Calculated properties

We ran r2SCAN on Li2HP3O9 [P1, #1] and found that its mean Bader atomic volume of lithium is 3.3 Å^3, its mean Bader atomic volume of hydrogen is 1.1 Å^3, its mean Bader atomic volume of phosphorus is 2.8 Å^3 and its mean Bader atomic volume of oxygen is 15.3 Å^3.
We ran r2SCAN on Mg2NiAu4 [I4/mmm, #139] and found that its mean Bader atomic volume of magnesium is 5.7 Å^3, its mean Bader atomic volume of nickel is 13.8 Å^3 and its mean Bader atomic volume of gold is 24.0 Å^3.
We ran r2SCAN on Sr2PdPt3Ga4 [P-4m2, #115] and found that its mean Bader atomic volume of strontium is 17.9 Å^3, its mean Bader atomic volume of palladium is 21.1 Å^3, its mean Bader atomic volume of platinum is 26.7 Å^3 and its mean Bader atomic volume of gallium is 15.2 Å^3.
We ran r2SCAN on Sr3Pd2Pt2Ga4 [P-3m1, #164] and found that its mean Bader atomic volume of strontium is 19.5 Å^3, its mean Bader atomic volume of palladium is 27.5 Å^3, its mean Bader atomic volume of platinum is 32.8 Å^3 and its mean Bader atomic volume of gallium is 19.7 Å^3.